derived from AMSET without the carriers' screening of phonons (r²SCAN's bands fitted to HSE06's, with spin-orbit coupling), and from the phonons' Boltzmann equation (r²SCAN+rVV10) predicts that SrBi2O6 in P-31m has a peak figure of merit with electrons at 900 K for the lattice scaled from 300 K of 0.085.
derived from AMSET without the carriers' screening of phonons (r²SCAN's bands fitted to HSE06's, with spin-orbit coupling), and from the phonons' Boltzmann equation (r²SCAN+rVV10) predicts that Mg5 S1 Te4 in I4̄m2, #119 has a peak figure of merit with electrons at 900 K for the lattice scaled from 300 K of 0.104.
derived from AMSET without the carriers' screening of phonons (r²SCAN's bands fitted to HSE06's, with spin-orbit coupling), and from the phonons' Boltzmann equation (r²SCAN) predicts that Cd1 S1 Se4 Zn4 in Imm2, #44 has a peak figure of merit with electrons at 900 K for the lattice scaled from 300 K of 0.152.
derived from AMSET without the carriers' screening of phonons (r²SCAN's bands fitted to HSE06's, with spin-orbit coupling), and from the phonons' Boltzmann equation (r²SCAN+rVV10) gives Cd2 Se1 Te1 in R3m, #160 a peak figure of merit with electrons at 900 K for the lattice scaled from 300 K of 0.418.
derived from AMSET without the carriers' screening of phonons (r²SCAN's bands fitted to HSE06's, with spin-orbit coupling), and from the phonons' Boltzmann equation (r²SCAN) gives pseudowollastonite-type strontium metagermanate a peak figure of merit with electrons at 900 K for the lattice scaled from 300 K of 0.1517.
derived from AMSET without the carriers' screening of phonons (r²SCAN's bands fitted to HSE06's, with spin-orbit coupling), and from the phonons' Boltzmann equation (r²SCAN+rVV10) gives Ga3 In1 Se4 in P6₃mc, #186 a peak figure of merit with electrons at 900 K for the lattice scaled from 300 K of 0.2312.
derived from AMSET without the carriers' screening of phonons (r²SCAN's bands fitted to HSE06's, with spin-orbit coupling), and from the phonons' Boltzmann equation (r²SCAN) gives La6 O12 U1 in R3̄, #148 a peak figure of merit with electrons at 900 K for the lattice scaled from 300 K of 0.0006.
derived from AMSET without the carriers' screening of phonons (r²SCAN's bands fitted to HSE06's, with spin-orbit coupling), and from the phonons' Boltzmann equation (r²SCAN) gives Cd1 Mg14 O16 Zn1 in P4/mmm, #123 a peak figure of merit with electrons at 900 K for the lattice scaled from 300 K of 0.0353.